DFT results

Task: estimate the r²SCAN result for hexagonal AuNbS2 [P6_3/mmc, No. 194].
Answer: plasma frequency 0.47 eV, √⟨v_F²⟩ 2.18 ×10⁵ m/s, ρ·λ 533 ×10⁻¹⁶ Ω m², minimum plasma frequency 0.47 eV, maximum plasma frequency 0.48 eV and ρλ along the most favorable axis 482 ×10⁻¹⁶ Ω m²

Q: What does r²SCAN give for hexagonal ZrS [P6_3/mmc, No. 194]?
A: The plasma frequency is 3.73 eV, the √⟨v_F²⟩ is 4.55 ×10⁵ m/s, the ρ·λ is 20.2 ×10⁻¹⁶ Ω m², the minimum plasma frequency is 3.69 eV, the maximum plasma frequency is 3.75 eV and the ρλ along the most favorable axis is 19.7 ×10⁻¹⁶ Ω m².

Task: estimate the r²SCAN result for orthorhombic Ta14NbRu [Cmmm, No. 65].
Answer: plasma frequency 5.60 eV, √⟨v_F²⟩ 4.50 ×10⁵ m/s, ρ·λ 7.63 ×10⁻¹⁶ Ω m², minimum plasma frequency 4.31 eV, maximum plasma frequency 7.01 eV and ρλ along the most favorable axis 4.97 ×10⁻¹⁶ Ω m²

Q: What does r²SCAN give for orthorhombic La3Ni2Sn3 [Cmcm, No. 63]?
A: The plasma frequency is 2.29 eV, the √⟨v_F²⟩ is 3.55 ×10⁵ m/s, the ρ·λ is 35.2 ×10⁻¹⁶ Ω m², the minimum plasma frequency is 1.89 eV, the maximum plasma frequency is 2.74 eV and the ρλ along the most favorable axis is 25.4 ×10⁻¹⁶ Ω m².

Task: estimate the r²SCAN result for Mg2CuZn3 [P63/mmc].
Answer: plasma frequency 6.23 eV, √⟨v_F²⟩ 8.76 ×10⁵ m/s, ρ·λ 12.1 ×10⁻¹⁶ Ω m², minimum plasma frequency 5.74 eV, maximum plasma frequency 7.09 eV and ρλ along the most favorable axis 9.71 ×10⁻¹⁶ Ω m²

Q: What does r²SCAN give for orthorhombic FeNi5Pd12 [Cmmm, No. 65]?
A: The plasma frequency is 5.52 eV, the √⟨v_F²⟩ is 4.75 ×10⁵ m/s, the ρ·λ is 10.1 ×10⁻¹⁶ Ω m², the minimum plasma frequency is 5.35 eV, the maximum plasma frequency is 5.83 eV and the ρλ along the most favorable axis is 8.85 ×10⁻¹⁶ Ω m².

Task: estimate the r²SCAN result for Yb [P63/mmc].
Answer: plasma frequency 2.38 eV, √⟨v_F²⟩ 2.62 ×10⁵ m/s, ρ·λ 24.8 ×10⁻¹⁶ Ω m², minimum plasma frequency 2.33 eV, maximum plasma frequency 2.47 eV and ρλ along the most favorable axis 20.5 ×10⁻¹⁶ Ω m²

Q: What does r²SCAN give for cubic Y6In2CO [Fm-3m, No. 225]?
A: The plasma frequency is 3.04 eV, the √⟨v_F²⟩ is 4.40 ×10⁵ m/s and the ρ·λ is 23.4 ×10⁻¹⁶ Ω m².

Task: estimate the r²SCAN result for cubic ZrNiIrSn [F-43m, No. 216].
Answer: plasma frequency 3.88 eV, √⟨v_F²⟩ 3.65 ×10⁵ m/s and ρ·λ 12.3 ×10⁻¹⁶ Ω m²

Q: What does r²SCAN give for Pt3Cu8 [C2/m]?
A: The plasma frequency is 5.40 eV, the √⟨v_F²⟩ is 6.73 ×10⁵ m/s, the ρ·λ is 12.2 ×10⁻¹⁶ Ω m², the minimum plasma frequency is 4.85 eV, the maximum plasma frequency is 6.00 eV and the ρλ along the most favorable axis is 10.3 ×10⁻¹⁶ Ω m².

Task: estimate the r²SCAN result for Ta5Ga2Ge [I4/mcm].
Answer: plasma frequency 2.90 eV, √⟨v_F²⟩ 3.05 ×10⁵ m/s, ρ·λ 19.5 ×10⁻¹⁶ Ω m², minimum plasma frequency 2.54 eV, maximum plasma frequency 3.51 eV and ρλ along the most favorable axis 15.1 ×10⁻¹⁶ Ω m²

Q: What does r²SCAN give for tetragonal YRe4Si2 [P4_2/mnm, No. 136]?
A: The plasma frequency is 3.71 eV, the √⟨v_F²⟩ is 4.22 ×10⁵ m/s, the ρ·λ is 15.9 ×10⁻¹⁶ Ω m², the minimum plasma frequency is 3.10 eV, the maximum plasma frequency is 4.71 eV and the ρλ along the most favorable axis is 10.6 ×10⁻¹⁶ Ω m².

Q: What does r²SCAN give for orthorhombic SrPd5Sn3 [Cmcm, No. 63]?
A: The plasma frequency is 3.31 eV, the √⟨v_F²⟩ is 4.40 ×10⁵ m/s, the ρ·λ is 22.0 ×10⁻¹⁶ Ω m², the minimum plasma frequency is 2.88 eV, the maximum plasma frequency is 3.96 eV and the ρλ along the most favorable axis is 16.3 ×10⁻¹⁶ Ω m².

Q: What does r²SCAN give for VRh4Zn2In [P4/mmm]?
A: The plasma frequency is 3.05 eV, the √⟨v_F²⟩ is 4.03 ×10⁵ m/s, the ρ·λ is 22.8 ×10⁻¹⁶ Ω m², the minimum plasma frequency is 2.85 eV, the maximum plasma frequency is 3.42 eV and the ρλ along the most favorable axis is 18.1 ×10⁻¹⁶ Ω m².

Task: estimate the r²SCAN result for tetragonal BaNi2In2 [P4/nmm, No. 129].
Answer: plasma frequency 3.85 eV, √⟨v_F²⟩ 4.29 ×10⁵ m/s, ρ·λ 15.1 ×10⁻¹⁶ Ω m², minimum plasma frequency 2.64 eV, maximum plasma frequency 4.32 eV and ρλ along the most favorable axis 11.5 ×10⁻¹⁶ Ω m²

Task: estimate the r²SCAN result for hexagonal Hf3Ti2Ga3 [P6_3/mcm, No. 193].
Answer: plasma frequency 2.13 eV, √⟨v_F²⟩ 2.39 ×10⁵ m/s, ρ·λ 28.4 ×10⁻¹⁶ Ω m², minimum plasma frequency 1.87 eV, maximum plasma frequency 2.56 eV and ρλ along the most favorable axis 21.6 ×10⁻¹⁶ Ω m²

Q: What does r²SCAN give for Pd2TaIn [P4/mmm]?
A: The plasma frequency is 6.11 eV, the √⟨v_F²⟩ is 5.99 ×10⁵ m/s, the ρ·λ is 8.62 ×10⁻¹⁶ Ω m², the minimum plasma frequency is 5.81 eV, the maximum plasma frequency is 6.25 eV and the ρλ along the most favorable axis is 7.76 ×10⁻¹⁶ Ω m².

Q: What does r²SCAN give for hexagonal ScTiZn6 [P-6m2, No. 187]?
A: The plasma frequency is 3.80 eV, the √⟨v_F²⟩ is 4.78 ×10⁵ m/s, the ρ·λ is 17.9 ×10⁻¹⁶ Ω m², the minimum plasma frequency is 3.69 eV, the maximum plasma frequency is 3.85 eV and the ρλ along the most favorable axis is 16.0 ×10⁻¹⁶ Ω m².

Q: What does r²SCAN give for tetragonal Zr4In2N [I4_1/amd, No. 141]?
A: The plasma frequency is 1.90 eV, the √⟨v_F²⟩ is 2.57 ×10⁵ m/s, the ρ·λ is 37.7 ×10⁻¹⁶ Ω m², the minimum plasma frequency is 1.81 eV, the maximum plasma frequency is 2.08 eV and the ρλ along the most favorable axis is 31.8 ×10⁻¹⁶ Ω m².

Task: estimate the r²SCAN result for monoclinic Rh7Pt5 [C2/m, No. 12].
Answer: plasma frequency 7.07 eV, √⟨v_F²⟩ 4.18 ×10⁵ m/s, ρ·λ 4.51 ×10⁻¹⁶ Ω m², minimum plasma frequency 6.87 eV, maximum plasma frequency 7.31 eV and ρλ along the most favorable axis 4.24 ×10⁻¹⁶ Ω m²

Task: estimate the r²SCAN result for Sc4CoNi2Au [R-3m].
Answer: plasma frequency 2.29 eV, √⟨v_F²⟩ 2.63 ×10⁵ m/s, ρ·λ 26.9 ×10⁻¹⁶ Ω m², minimum plasma frequency 1.59 eV, maximum plasma frequency 2.58 eV and ρλ along the most favorable axis 22.0 ×10⁻¹⁶ Ω m²

Task: estimate the r²SCAN result for orthorhombic Sc6Zn5Ge [Cmmm, No. 65].
Answer: plasma frequency 2.92 eV, √⟨v_F²⟩ 2.71 ×10⁵ m/s, ρ·λ 18.1 ×10⁻¹⁶ Ω m², minimum plasma frequency 2.56 eV, maximum plasma frequency 3.23 eV and ρλ along the most favorable axis 16.0 ×10⁻¹⁶ Ω m²

Q: What does r²SCAN give for monoclinic Co4Al13 [C2/m, No. 12]?
A: The plasma frequency is 2.24 eV, the √⟨v_F²⟩ is 2.89 ×10⁵ m/s, the ρ·λ is 31.0 ×10⁻¹⁶ Ω m², the minimum plasma frequency is 1.91 eV, the maximum plasma frequency is 2.62 eV and the ρλ along the most favorable axis is 25.6 ×10⁻¹⁶ Ω m².

Q: What does r²SCAN give for SrCa3Pt8 [R3m]?
A: The plasma frequency is 4.42 eV, the √⟨v_F²⟩ is 4.66 ×10⁵ m/s, the ρ·λ is 12.9 ×10⁻¹⁶ Ω m², the minimum plasma frequency is 4.37 eV, the maximum plasma frequency is 4.51 eV and the ρλ along the most favorable axis is 12.6 ×10⁻¹⁶ Ω m².